Simulation summary

methylated amorphous SiO2 as a model for SiOCH, with 2.8 Si–CH3 nm⁻² and 1.4 OH nm⁻², reaction OH* + aniline → NHPh* + H2O, 1.45 nm² cell, gas at 10 Pa / transition-state theory on HSE06-D3(BJ)//r²SCAN+rVV10 (remark: r2SCAN+rVV10 missed its lab check on sticking probabilities; one patch of a glass that a learned potential made; the slab may have a lower form; with estimated vibrations) / log10 of the net rate per site in s⁻¹, ignoring competing reactions (150 °C) -10.6 / log10 of the net rate per site in s⁻¹, ignoring competing reactions (250 °C) -8.9 / log10 of the net rate per site in s⁻¹, ignoring competing reactions (350 °C) -7.7 / log10 of the net rate per site in s⁻¹, ignoring competing reactions (450 °C) -6.8